Computed values

r2SCAN+rVV10 run on hydroxylated α-cristobalite SiO2(101) (single silanols, 4.9 OH/nm²), band of the antisymmetric Al-O stretch of OH bonded to Al (mixed with the bend of OH bonded to Si; one mode per cell) at the reacting site before the step Al-O-H* + Hf(NMe2)4 → Al-O-Hf(NMe2)3* + HNMe2 (earlier: AlMe3 monomer binds at O-H and loses Me as CH4, then H2O replaces the grafted group's Me with OH, releasing CH4 (twice)), 1.6 nm² supercell finished: ⟨d⟩ of the stretching bonds = 1.723 Å, Cartesian IFC between the bonded atoms in the bond direction = 20.6 eV/Å², contribution of the assigned motion to the band = 53 %